{"formula": "trigonal Hg₃Sb₂AsP₃", "sg": "P31m", "xc": "vdW-DF2", "energy of mixing from HgAsP and HgSbP in the P3m1 structure [meV/atom]": 1.687}
{"formula": "monoclinic ordered Cs₀.₂₅Rb₀.₇₅Br₂", "sg": "Cm", "xc": "PET-OMat-S+D3(BJ) (machine-learned potential)", "volume [Å³/atom]": 42.2}
{"formula": "tetragonal BZO", "sg": "I4/mcm", "xc": "AM05", "mean electronic relative permittivity": 4.915, "long-wavelength refractive index (mean over directions)": 2.217, "birefringence (extraordinary less ordinary index)": 0.009, "observed": "BaZrO3 (Pm-3m): electronic permittivity = 4"}
{"formula": "monoclinic ordered Ba₀.₂₅Sr₀.₅Ca₀.₂₅Se", "sg": "P2/m", "case": "-3% uniaxial strain along [100], other dimensions held", "xc": "LDA", "calculated band gap [eV]": 1.80}